## electron-impact cracking of GeCl2(NH2)2 gas to GeCl(NH2)2⁺ + Cl + 2e⁻
r²SCAN-D4//ωB97X-D3(BJ) results
remark: not checked against measurements
0 K thermochemical threshold energy: 10.97 eV

## gas-phase dissociative electron attachment e⁻ + SnH3(NMe2) → SnH3 + NMe2⁻
PBE0-D3(BJ)//ωB97X-D3(BJ) results
remark: not checked against measurements
0 K thermochemical threshold energy: 2.00 eV

## electron-impact cracking of TeOBr2 gas to TeOBr⁺ + Br + 2e⁻
r²SCAN-D4//ωB97X-D3(BJ) results
remark: not checked against measurements
0 K thermochemical threshold energy: 11.16 eV

## gas-phase dissociative ionization e⁻ + GeF(dmamp) → GeF + dmamp⁺ (rearranged) + 2 e⁻, dmamp: 1-dimethylamino-2-methyl-2-propoxo
ωB97M-V//ωB97X-D3(BJ) results
remark: not checked against measurements
0 K thermochemical threshold energy: 9.38 eV

## H-loss channel forming TaH3⁻ in DEA to gaseous TaH4
B2GP-PLYP-D3(BJ)//ωB97X-D3(BJ) results
remark: not checked against measurements
0 K thermochemical threshold energy: 2.21 eV

## gas-phase EI fragmentation pathway MoBr(CO) + e⁻ → Mo(CO) + Br⁺ + 2e⁻
ωB97M-V//ωB97X-D3(BJ) results
remark: not checked against measurements
0 K thermochemical threshold energy: 15.94 eV

## the gas-phase dissociative ionization e⁻ + V(OMe)2 → V(OMe) + OCH3⁺ (rearranged) + 2 e⁻
r²SCAN-D4//ωB97X-D3(BJ) results
remark: not checked against measurements
0 K thermochemical threshold energy: 12.07 eV

## gas-phase dissociative electron attachment e⁻ + iPrNH2 → NHiPr + H⁻, parent molecule: isopropylamine
B2GP-PLYP-D3(BJ)//ωB97X-D3(BJ) results
remark: not checked against measurements
0 K thermochemical threshold energy: 3.65 eV

## gas-phase dissociative ionization e⁻ + VO(OMe)3 → VO(OMe)2⁺ + OCH3 + 2 e⁻
B2GP-PLYP-D3(BJ)//ωB97X-D3(BJ) results
remark: not checked against measurements
0 K thermochemical threshold energy: 11.53 eV

## the gas-phase dissociative ionization e⁻ + SiMe3(NC4H8) → SiMe2(NC4H8) + CH3⁺ + 2 e⁻, ligand: pyrrolidino
B2GP-PLYP-D3(BJ)//ωB97X-D3(BJ) results
remark: not checked against measurements
0 K thermochemical threshold energy: 13.55 eV

## gas-phase ion-pair formation e⁻ + SnH3(NHMe) → SnH3⁻ + NHMe⁺ (rearranged) + e⁻
r²SCAN-D4//ωB97X-D3(BJ) results
remark: not checked against measurements
0 K thermochemical threshold energy: 6.89 eV

## the gas-phase dissociative ionization e⁻ + C2F5I → CF2I⁺ + CF3 + 2 e⁻, parent molecule: pentafluoroiodoethane
B2GP-PLYP-D3(BJ)//ωB97X-D3(BJ) results
remark: this method's mean absolute error is over its lab check's limit
0 K thermochemical threshold energy: 11.82 eV

## gas-phase dissociative ionization e⁻ + nPrCOOH → CH3CH2CH2CO + OH⁺ + 2 e⁻, parent molecule: butyric acid
r²SCAN-D4//ωB97X-D3(BJ) results
0 K thermochemical threshold energy: 17.51 eV

## gas-phase dissociative ionization e⁻ + TiCp(NH2)3 → Ti(NH2)3 + Cp⁺ + 2 e⁻
PBE0-D3(BJ)//ωB97X-D3(BJ) results
remark: not checked against measurements
0 K thermochemical threshold energy: 11.45 eV

## gas-phase dissociative ionization e⁻ + Mg(OMe) → Mg⁺ + OCH3 + 2 e⁻
B2GP-PLYP-D3(BJ)//ωB97X-D3(BJ) results
remark: not checked against measurements
0 K thermochemical threshold energy: 10.09 eV

## gas-phase electron-impact dissociative ionization Bi(SiH3)2 + e⁻ → SiH3⁺ + Bi(SiH3) + 2e⁻
r²SCAN-D4//ωB97X-D3(BJ) results
remark: not checked against measurements
0 K thermochemical threshold energy: 10.20 eV

## gas-phase dissociative electron attachment e⁻ + HfCpCl → HfCl⁻ + Cp
r²SCAN-D4//ωB97X-D3(BJ) results
remark: not checked against measurements; a ground state's spin is unsure
0 K thermochemical threshold energy: 4.12 eV

## gas-phase dissociative ionization e⁻ + BCl2(StBu) → BCl(StBu)⁺ + Cl + 2 e⁻
PBE0-D3(BJ)//ωB97X-D3(BJ) results
remark: not checked against measurements
0 K thermochemical threshold energy: 11.39 eV

## gas-phase dissociative ionization e⁻ + AlMe(nBu) → Al(nBu)⁺ + CH3 + 2 e⁻
r²SCAN-D4//ωB97X-D3(BJ) results
remark: not checked against measurements
0 K thermochemical threshold energy: 8.98 eV

## gas-phase dissociative ionization e⁻ + Ga(EtCp)Me → GaMe + EtCp⁺ + 2 e⁻
B2GP-PLYP-D3(BJ)//ωB97X-D3(BJ) results
remark: not checked against measurements; a ground state's spin is unsure
0 K thermochemical threshold energy: 9.11 eV

## the gas-phase ion-pair formation e⁻ + SnOF → SnF⁺ + O⁻ + e⁻
r²SCAN-D4//ωB97X-D3(BJ) results
remark: not checked against measurements
0 K thermochemical threshold energy: 9.46 eV

## gas-phase dissociative ionization e⁻ + InMe(NCO) → InMe⁺ + NCO + 2 e⁻
ωB97M-V//ωB97X-D3(BJ) results
remark: not checked against measurements
0 K thermochemical threshold energy: 9.98 eV

## the gas-phase dissociative ionization e⁻ + TaClBr4 → TaClBr3⁺ + Br + 2 e⁻
B2GP-PLYP-D3(BJ)//ωB97X-D3(BJ) results
remark: not checked against measurements
0 K thermochemical threshold energy: 9.84 eV

## gas-phase EI fragmentation pathway RhCl3 + e⁻ → RhCl2 + Cl⁺ + 2e⁻
B2GP-PLYP-D3(BJ)//ωB97X-D3(BJ) results
remark: not checked against measurements; a ground state's spin is unsure
0 K thermochemical threshold energy: 15.13 eV

## the gas-phase ion-pair formation e⁻ + MnMe2 → MnMe⁺ + CH3⁻ + e⁻
r²SCAN-D4//ωB97X-D3(BJ) results
remark: not checked against measurements
0 K thermochemical threshold energy: 9.26 eV

## the gas-phase dissociative ionization e⁻ + Rh(OH)2 → Rh(OH) + OH⁺ + 2 e⁻
PBE0-D3(BJ)//ωB97X-D3(BJ) results
remark: not checked against measurements
0 K thermochemical threshold energy: 16.26 eV

## the gas-phase ion-pair formation e⁻ + WO2(NH2)2 → WO(NH2)2⁺ + O⁻ + e⁻
PBE0-D3(BJ)//ωB97X-D3(BJ) results
remark: not checked against measurements
0 K thermochemical threshold energy: 12.77 eV

## the gas-phase dissociative ionization e⁻ + CF3NO → CF3N⁺ (rearranged) + O + 2 e⁻, parent molecule: trifluoronitrosomethane
PBE0-D3(BJ)//ωB97X-D3(BJ) results
0 K thermochemical threshold energy: 15.95 eV

## electron-impact cracking of TaCl5(OH2) gas to TaCl4(OH2)⁺ + Cl + 2e⁻
ωB97M-V//ωB97X-D3(BJ) results
remark: not checked against measurements
0 K thermochemical threshold energy: 10.49 eV

## gas-phase ion-pair formation e⁻ + In(allyl)Me2 → In(allyl)Me⁺ + CH3⁻ + e⁻
PBE0-D3(BJ)//ωB97X-D3(BJ) results
remark: not checked against measurements
0 K thermochemical threshold energy: 8.50 eV

## the gas-phase dissociative ionization e⁻ + PH2(NHtBu) → PH(NHtBu)⁺ + H + 2 e⁻
B2GP-PLYP-D3(BJ)//ωB97X-D3(BJ) results
remark: not checked against measurements
0 K thermochemical threshold energy: 9.67 eV

## the gas-phase ion-pair formation e⁻ + ScHCl2 → ScCl2⁺ + H⁻ + e⁻
r²SCAN-D4//ωB97X-D3(BJ) results
remark: not checked against measurements
0 K thermochemical threshold energy: 9.23 eV